First-principles data

gaseous CrF by PBE0-D3(BJ) => Cr-F distance (centre to ligand) 1.780 Å, intrinsic atomic orbital charge on the central Cr 0.66 e, Bader charge on the central Cr 0.74 e
gaseous CrF3, name: chromium trifluoride by ωB97X-D3(BJ) => Cr-F distance (center to ligand) 1.727 Å, F-Cr-F angle 120 degrees